Computed values

Crystal  Symmetry  Case  Functional  Result  experiment
RbScO2  P63/mmc  (10-10) surface  r2SCAN meta-GGA  surface energy per unit area 0.69 J/m2  -
thallium bismuth disulfide  R3̄m  -  HSE06+D3  calculated band gap 0.74 eV  band gap 0.4 eV
Ba₂LaTaO₆  C2/m  -  r2SCAN meta-GGA  enthalpy of formation -3.38 eV atom⁻¹  -
TiNbN₂  P4/mmm  -  r2SCAN meta-GGA  shear modulus G 173 GPa; elastic modulus 437 GPa  -
Mn4Fe3Al  Immm  (112) surface  r2SCAN meta-GGA  surface energy per unit area 2.17 J/m2  -
Mg₂ZnS₃  Cc  -  r2SCAN meta-GGA  cell volume per atom 21.6 Å³ per atom  -
YSe5  Cmcm  -  r2SCAN+rVV10  net magnetization 0.00 μB/atom  -
zinc-blende GaAs  F-43m  -  r2SCAN, on the structure from r2SCAN, of the electrons alone, at long wavelengths  n (r²SCAN) 3.416; birefringence Δn (r2SCAN) 0.000  refractive index 3.3 (298 K)
α-zirconium sulphate  -  -  r2SCAN+rVV10  bulk modulus K 90 GPa  -
As2OSe2  P-1  -  r2SCAN+rVV10  cell volume per atom 21.9 Å³ per atom  -
Hf₂Pd₃Cu  P4mm  -  r2SCAN meta-GGA  ρ(300 K) 10.2 μΩ-cm  -
alpha-NaMnO2  C2/m  -  r2SCAN+U  net magnetization 0.00 μB/atom  -